DFT results

HSE06 predicts that H2V2O5 [C2/m] has a magnetization M of 0.22 μ_B/atom. HSE06 predicts that Si-site P (next to 2 Ge and 2 Si) in Si2GeSn [I2_12_12_1] (1 in 16) has a substitution energy of 0.60 eV.